Simulation summary

## beta-molybdenum disilicide
GGA-PBEsol results
median optical transition energy: 2.954 eV

## orthorhombic CsFr3BrCl3 in Amm2
HSE06+BSE results
median optical transition energy: 8.399 eV

## monoclinic K2RbCsCl4 in P2/m
HSE06+BSE results
median optical transition energy: 8.805 eV

## CaNbVO6 in Cm, +1.5% shear strain between [010] and [100]
Hartree-Fock results
median optical transition energy: 17.75 eV

## monoclinic Al4CaBaO8 in Pm, -2.25% biaxial strain in the (100) plane
GGA-PBEsol results
median optical transition energy: 11.28 eV
mean biaxial stress (tension positive): -6.996 GPa

## Sb2O3 in P63mc, at 12 GPa
r²SCAN results
median optical transition energy: 5.186 eV

## orthorhombic IrAsTe in Pca21, -2.25% uniaxial strain along [010], other dimensions held
r²SCAN results
median optical transition energy: 3.848 eV
total energy per atom referenced to zero strain: 10.58 meV atom⁻¹
uniaxial stress σ (positive in tension): -7.701 GPa

## tetragonal PbZrHf2O8 in P-42m
GGA-PBEsol results
median optical transition energy: 7.538 eV
harmonic mean of the directional hole effective masses: 1.735 m₀

## triclinic C5H3BrN2O2 in P1, at 4 GPa
r²SCAN+D3(BJ) results
median optical transition energy: 6.234 eV

## β-magnesium pyrophosphate in C2/m
HSE06+BSE results
median optical transition energy: 12.00 eV

## Mg4ZnHgAs4 in P3m1, -4.5% uniaxial strain along [0001]
WC results
median optical transition energy: 2.816 eV

## BaZrO3 in I4/mcm, +2.25% shear strain between [100] and [001]
GGA-PBEsol results
median optical transition energy: 8.123 eV
total energy per atom referenced to zero strain: 1.700 meV atom⁻¹
stress in shear: 1.750 GPa

## orthorhombic AlGaIn2N4 in Amm2
GGA-PBEsol results
median optical transition energy: 5.749 eV

## tetragonal AlKSe2 in I4/mcm, +2.4% biaxial strain in the (001) plane
GGA-PBEsol results
median optical transition energy: 5.809 eV
total energy per atom referenced to zero strain: 4.683 meV atom⁻¹
mean biaxial stress (tension positive): 1.204 GPa

## InB3N2P2 in Pmm2, +3% biaxial strain in the (010) plane, other dimensions held
r²SCAN+rVV10 results
median optical transition energy: 2.308 eV
total energy per atom referenced to zero strain: 42.38 meV atom⁻¹
mean biaxial stress (tension positive): 15.11 GPa

## orthorhombic HfO3 in Cmcm
r²SCAN+D3(BJ) results
median optical transition energy: 10.08 eV